Task: estimate the DFT (LDA) result for Co<sub>4</sub>Ni<sub>2</sub>Al<sub>3</sub>In<sub>3</sub> [I4/mmm].
Answer: magnetic moment per atom 0.11 μ_B/atom

Q: What does HISS give for CoPdNi<sub>2</sub> [R3m] (remark: doubtful: the cell isn't fully relaxed)?
A: The magnetic moment per atom is 1.02 μ_B/atom.

Task: estimate the DFT (PBEsol) result for Na<sub>3</sub>UO<sub>4</sub> [I4/mmm].
Answer: magnetic moment per atom 0.12 μ_B/atom

Q: What does mBJ give for nickel(II) perrhenate [P-3m1] (+3% isotropic strain within the (0001) plane)?
A: The magnetic moment per atom is 0.18 μ_B/atom.

Q: What does PBEsol+SOC give for VZrS<sub>3</sub>Se [Cm]?
A: The magnetic moment per atom is 0.17 μ_B/atom.

Task: estimate the DFT (PBEsol) result for ZrWCoSi2 [I-4m2] (+3% biaxial strain in the (110) plane, other dimensions held).
Answer: magnetic moment per atom 0.27 μ_B/atom

Q: What does DFT (PBEsol) give for Tm<sub>2</sub>In [P6<sub>3</sub>/mmc] (under an applied pressure of 3 GPa) (remark: doubtful)?
A: The magnetic moment per atom is 0.93 μ_B/atom.

Task: estimate the DFT (PBEsol) result for La<sub>2</sub>Ru<sub>3</sub>Co [R-3m].
Answer: magnetic moment per atom 0.12 μ_B/atom

Q: What does WC give for CoNi<sub>2</sub>Ga [P4/mmm]?
A: The magnetic moment per atom is 0.49 μ_B/atom.

Task: estimate the rVV10 result for LaMnAs [P4/nmm].
Answer: magnetic moment per atom 0.36 μ_B/atom

Task: estimate the HISS result for MnCo [Pm-3m].
Answer: magnetic moment per atom 3.07 μ_B/atom

Q: What does PBEsol+SOC give for anti-ThCr2Si2-type Gd<sub>2</sub>BiO<sub>2</sub> (+2% isotropic strain within the (001) plane)?
A: The magnetic moment per atom is 2.78 μ_B/atom.

Task: estimate the DFT (LDA) result for antiperovskite Gd<sub>3</sub>AlC (-3.6% equibiaxial strain in (001), other strain components zero).
Answer: magnetic moment per atom 4.23 μ_B/atom

Q: What does DFT (LDA) give for cobalt digermanide [Fm-3m] (using the CoSi<sub>2</sub> cell parameters)?
A: The magnetic moment per atom is 0.00 μ_B/atom.

Q: What does PBEsol+SOC give for Ba<sub>2</sub>CrO<sub>4</sub> [I4/mmm] (using the Ba<sub>2</sub>MoO<sub>4</sub> cell parameters)?
A: The magnetic moment per atom is 0.29 μ_B/atom.

Task: estimate the hybrid DFT (HSE06) result for Co<sub>2</sub>PdPt<sub>5</sub> [I4/mmm].
Answer: magnetic moment per atom 0.88 μ_B/atom